Calculations on CaO6SiTe (space group P312) with PET-MAD-S 1.6 (machine-learned potential) yield a shear modulus (Hill average) of 69.29 GPa, a Young's modulus (Hill average) of 175.6 GPa, an elastic constant C11 of 315.5 GPa, an elastic constant C12 of 124.6 GPa, an elastic constant C13 of 57.08 GPa and an elastic constant C33 of 141.2 GPa.
With MACE-MPA-0 (machine-learned potential), we obtain for Ti4Ag3Hg (space group I4/mmm) (remark: without LO-TO splitting) a highest zone-center phonon frequency of 211 cm-1.
With WC, we obtain for Ni2P2Zr (space group I4/mmm) a formation energy of -0.95 eV/atom.
With HSE, we obtain for VCr (space group C2/c) a volume of 12.0 Å³/atom.